With DFT-PBE, we obtain for GaAlAsSb (#160) (+1% biaxial strain in the (0001) plane) an energy relative to the unstrained structure of 1.773 meV/atom and a mean in-plane stress (negative in compression) of 1.101 GPa.